Simulation summary

A 2D sheet of InSbSeTe2 in #160 (2 monolayers) was studied in DFT-LDA, where its EA equals 5.0 eV.